First-principles data

MgZrPdAl (space group F-43m)
functional: HSEsol+SOC
calculated E_gap: 0.00 eV

In2Se3 (space group Cm, monoclinic)
functional: RS-DDH
calculated E_gap: 1.25 eV
experimental value: In2Se3 (phase not stated): band gap 1.3 eV

TlInBr3 (space group R3)
functional: DD-r2SCANH
calculated E_gap: 2.38 eV

ErInCu4 (space group F-43m, cubic), fixed ErAuCu4 cell
functional: LDA+U
calculated E_gap: 0.00 eV

Zr3Te2 (space group I4/mmm, tetragonal)
functional: HSE06+D3(BJ)
calculated E_gap: 0.00 eV

PtB (space group P6_3/mmc, hexagonal)
functional: HSEsol
calculated E_gap: 0.00 eV

CaNb2O6 (space group C2/m)
functional: GW (G0W0 from r2SCAN)
calculated E_gap: 5.74 eV

SrCaPt2Ga (space group Imm2, orthorhombic), -0.5% isotropic strain within the (010) plane
functional: r2SCAN+SOC
calculated E_gap: 0.00 eV

SnGeSe4 (space group C2, monoclinic)
functional: hybrid DFT (HSE06)
calculated E_gap: 2.46 eV

LaAu2ZnGa (space group I-4m2), on the lattice of SrAu2ZnGa
functional: DFT (r2SCAN)
calculated E_gap: 0.00 eV

CdHg3Se3Te (space group R3m)
functional: hybrid DFT (HSE06)
calculated E_gap: 0.25 eV

F (space group P6_3/m, hexagonal), under 1 GPa
functional: evGW@r2SCAN
calculated E_gap: 13.91 eV